Computed values

Crystal  Symmetry  Case  Theory  Electron affinity [eV]  experiment
stishovite (SiO2)  P4_2/mnm, No. 136  (110) surface, 6.0 Å thin film  PBE+D3  4.11  SiO2 (amorphous): electron affinity = 0.9 eV (298 K)